Zn3S2Se [No. 44] by CHGNet 0.3.0 (machine-learned potential) => volume per atom 21 Å³ per atom
(110) ordered Zr0.5Ti0.5N surface [No. 123], 6.6 Å film by PET-OMat-S (machine-learned potential) => γ_surf 1.1 J/m2